| Compound | System | Method | Remark | Result |
|---|---|---|---|---|
| hydroxylated (0001) surface of α-Al2O3 with a bridging OH density of 15.3 nm⁻² | I atom (bonded to Ti; accepting 2 H bonds from O; one of 4 alike) of intact adsorbed TiI4, at a coverage of 0.73/nm² | HSE06 ΔSCF on r²SCAN+rVV10 geometries | its lab check passed, but had no case like this | I 3d5/2 core-electron binding energy (CEBE) from the adsorbate-free substrate's vacuum level on a scale anchored to one measured line 622.86 eV |
| α-cristobalite SiO2(101) surface with 4.9 single silanol groups per nm² | I atom (in HHfI2O; bonded to Hf; one of 2 alike) of the adsorbed product of the step O-HfI3* + H2O → O-HfI2(OH)* + HI (earlier: HfI4 binds at O-H and loses I as HI), at a coverage of 0.61/nm² | PBEsol ΔSCF on r²SCAN+rVV10 geometries | its lab check passed, but had no case like this; the product may have lower forms | I 3d5/2 core-electron binding energy (CEBE) from the adsorbate-free substrate's vacuum level on a scale anchored to one measured line 625.37 eV |
| Mo(110) with half a monolayer of O adsorbed at three-fold hollows in a (2×1) pattern | I atom (bonded to Hf, and to Mo of the surface) of intact adsorbed HfI4, at a coverage of 0.89/nm² | RPBE ΔSCF on r²SCAN+rVV10 geometries | its lab check passed, but had no case like this | I 3d5/2 binding energy (referenced to the Fermi level, calibrated to one measured line) 619.71 eV |
| bare Rh(111) | I atom (bonded to 3 Rh of the surface; one of 3 alike) of reacted SiI4 (split into ISi (on Rh) and 3 × I (on Rh)), coverage 1.01 per nm² | RPBE ΔSCF on r²SCAN+rVV10 geometries | its lab check passed, but had no case like this; other products may be lower | I 3d5/2 binding energy (referenced to the Fermi level, calibrated to one measured line) 619.75 eV |
| β-Si3N4 (0001) facet functionalized with NH2 at 6.0/nm² and NH at 6.0/nm² | I atom (in H7HfIN3Si; bonded to Si) of the adsorbed product of the step Hf-N-H* + SiH2I2 → Hf-N-SiH2I* + HI (earlier: HfCl4 binds at N-H and loses Cl as HCl, then NH3 replaces the grafted group's Cl with NH2, releasing HCl (three times)), at a coverage of 0.67/nm² | PBEsol ΔSCF on r²SCAN+rVV10 geometries | its lab check passed, but had no case like this; the product may have lower forms | I 3d5/2 core-electron binding energy (CEBE) from the adsorbate-free substrate's vacuum level on a scale anchored to one measured line 623.95 eV |
| O-precovered Ru(0001) (0.25 ML, hcp sites, 2×2) | I atom (bonded to Hf, and to 3 Ru of the surface; one of 2 alike) of intact adsorbed HfI4, at a coverage of 0.99/nm² | PBEsol ΔSCF on r²SCAN+rVV10 geometries | its lab check passed, but had no case like this; partly dissociated, with a bond stretched by over 18%; a bond of the surface opens | I 3d5/2 binding energy (referenced to the Fermi level, calibrated to one measured line) 620.08 eV |
| 4H-SiC(0001), with one OH on each top Si atom | I atom (bonded to Hf; one of 4 alike) of intact adsorbed HfI4, coverage 1.02 per nm² | PBEsol ΔSCF on r²SCAN+rVV10 geometries | its lab check passed, but had no case like this; an idealized termination | I 3d5/2 core-electron binding energy (CEBE) from the adsorbate-free substrate's vacuum level on a scale anchored to one measured line 623.30 eV |
| bare Si(100), with buckled dimers (p(2×2)) | I atom (in I2Si; bonded to Si, and to Si of the surface; one of 2 alike) of reacted SiI4 (split into I2Si (on Si) and 2 × I (on Si)), coverage 0.85 per nm² | r²SCAN ΔSCF on r²SCAN+rVV10 geometries | its lab check passed, but had no case like this; other products may be lower | I 3d5/2 core-electron binding energy (CEBE) from the adsorbate-free substrate's vacuum level on a scale anchored to one measured line 625.13 eV |